Computed values

## amorphous HfO2 with 6.7 OH per nm², reaction O-H* + LaCp3 → O-La(C5H5)2* + CpH (LaCp3 = tris(cyclopentadienyl)lanthanum) at a full inhibitor layer of (dimethylamino)trimethylsilane (bound by SiMe3(NMe2) + H* → SiC3H9* + C2H7N; 2.5 per nm²), 1.19 nm² cell
r2SCAN+rVV10 results
remark: one patch of a glass that a learned potential made
H–C distance of the forming or breaking bond in the activated complex: 1.31 angstrom
La–O distance of the forming or breaking bond in the activated complex: 2.97 angstrom
O–H distance of the forming or breaking bond in the activated complex: 1.39 angstrom
shortest reacting La–C distance at the TS (of 5): 2.86 angstrom
longest of 5 reacting La–C distances in the TS geometry: 3.06 angstrom

## OH-terminated amorphous SiO2 (4.1 OH nm⁻²), reaction O-H* + RuCpEt(CO)2 → O-RuEt(CO)2* + CpH (RuCpEt(CO)2 = dicarbonyl(cyclopentadienyl)(ethyl)ruthenium) at a full inhibitor layer of acetic acid (bound by AcOH + OH* → C2H3O2* + H2O; 3.4 per nm²), less one molecule per cell,, supercell area of 1.45 nm²
r2SCAN+rVV10 results
remark: one patch of a glass that a learned potential made; the slab has a lower form
H–C distance of the forming or breaking bond in the activated complex: 1.46 angstrom
Ru–O distance of the forming or breaking bond in the activated complex: 2.20 angstrom
O–H distance of the forming or breaking bond in the activated complex: 1.18 angstrom
shortest reacting Ru–C distance at the TS (of 5): 2.50 angstrom
longest of 5 reacting Ru–C distances in the TS geometry: 3.78 angstrom